First-principles data

| Formula | Method | Result |
|---|---|---|
| hexagonal CuAlO2(11-20)/trigonal GeO2(10-10) | r²SCAN+rVV10 | shortest distance across 1.78 Å; interface dipole -2.68 eV |
| Zr2Si(001)/Pd3S(110) | r²SCAN+rVV10 | work of separation 4.36 J/m²; shortest distance across 2.52 Å; contact potential -0.719 eV |